First-principles data

When cubic Mg<sub>8</sub>Ni<sub>4</sub>B [Fd-3m, cubic] is calculated with r2SCAN, the bulk modulus is 74 GPa. We ran r2SCAN on monoclinic Y<sub>6</sub>As<sub>5</sub>P [C2/m, monoclinic] and found that its states at the Fermi level is 0.076 per eV per atom. When hexagonal YNiZn [P-62m, hexagonal] is calculated with r2SCAN, the interband ε2 (0.5 eV) is 110, the interband ε2 (0.75 eV) is 53, the interband ε2 (1 eV) is 31, the interband ε2 (1.25 eV) is 31, the interband ε2 (1.5 eV) is 20 and the interband ε2 (2 eV) is 16. We ran r2SCAN on triclinic Mg<sub>2</sub>Nb<sub>2</sub>O<sub>7</sub> [P-1, triclinic] and found that its hole mass (at 36° from the normal to the bc plane) is 2.3 m_e, its hole mass (at 42° from b) is 5.7 m_e and its hole mass (at 26° from the normal to the ab plane) is 9.9 m_e. When Ni5Al3 [Cmmm] is calculated with r2SCAN, the colour CIELAB (L*) is 82, the colour CIELAB (a*) is -2, the colour CIELAB (b*) is 13 and the colour CIELAB (C*) is 13. When CsHgVBr6 [C2] is calculated with r²SCAN+U+rVV10, the energy of formation is -1.1 eV per atom. When hexagonal SrLaPt<sub>8</sub>B<sub>2</sub> [P6/mmm, hexagonal] is calculated with r2SCAN, the mean Bader charge (Sr) is 1.41 e, the mean Bader charge (La) is 1.77 e, the mean Bader charge (Pt) is -0.48 e and the mean Bader charge (B) is 0.32 e. We ran r²SCAN+rVV10 shifted to the HSE06 gap on triclinic C<sub>24</sub>H<sub>18</sub>Cl<sub>2</sub>N<sub>2</sub>PdS<sub>2</sub> [P-1, triclinic] and found that its refractive index at long wavelengths is 2.06, its electronic permittivity is 4.24, its refractive index at 589 nm is 2.85, its birefringence at long wavelengths is 0.383, its birefringence at 589 nm is 2.228 and its onset of direct absorption at 1 per μm is 2.01 eV.